First-principles data

We ran HSE06 on a neutral Mg-site vacancy (V_Mg) (site 2 of 2) in Mg₃Zn₄O₇ (space group C2) (28-atom supercell, elemental reference states) (remark: doubtful: it includes the strain energy of another functional's geometry) and found that its formation enthalpy is 9.49 eV.